DFT-LDA predicts that a (11-20)-oriented surface of trigonal PbSi5 in #156 (6.0 Å thin film) has an electronic DOS in a window of about ±0.2 eV centered on the Fermi energy of 0.391 states/eV per atom.

DFT (PBEsol) predicts that a (110)-oriented surface of tetragonal ordered Sc0.6In0.2Al0.2N in #107 (8.9 Å thin film) has a valence band maximum below the vacuum level of 3.88 eV.

r2SCAN meta-GGA predicts that a (100)-oriented surface of ε-tricopper antimonide in #59 (4.3 Å thin film) has an electronic DOS in a window of about ±0.2 eV centered on the Fermi energy of 0.237 states/eV per atom.

DFT (PBEsol) predicts that monoclinic ordered Ir2NiPdGe1.5Si2.5 in #6 has a density ρ of 10.69 g/cm³, a ⟨dNN⟩ of 2.398 Å, an a of 6.046 Å, a lattice constant b of 3.419 Å, a unit cell dimension c of 10.95 Å and a lattice parameter β (conventional cell) of 90.36 deg.

r2SCAN meta-GGA gives the (111) surface of Ca2Si in Fm-3m (4.1 Å film) an electron affinity (EA) of 1.92 eV.

r2SCAN+D3(BJ) gives neutral Va(Na) in monoclinic Na2LiRh3O6 in #12 (36-atom simulation cell, with respect to the elemental phases) (remark: doubtful: it includes the strain energy of another functional's geometry) a formation enthalpy of 2.88 eV.

PET-MAD-S 1.6 (machine-learned potential) predicts that GaAl3Sb4 in Pm has an incompressibility of 51 GPa.

EAM (force field) gives tetragonal FeCo2Ni in #123 a C44 of 104.9 GPa.

DFT (PBE) gives a (001)-oriented surface of rock-salt scandium nitride (6.8 Å thin film) an E_surf of 1.19 J/m².

DFT (PBE) gives neutral Ti(Hf) in tetragonal Ti3HfCN3 in #123 (32-atom simulation cell, with respect to the elemental phases) a formation enthalpy of -0.14 eV.

PET-MAD-S 1.6 (machine-learned potential) gives N(Ge) in zinc-blende Si0.5Ge0.5 (on 1 of 16 sublattice sites) a ΔE_sub of 1.39 eV.

MACE-MPA-0 (machine-learned potential) predicts that O(N) (site 1 of 4) in orthorhombic Sc5InN6 in #65 (on 1 of 12 sublattice sites) has a ΔE_sub of -3.21 eV.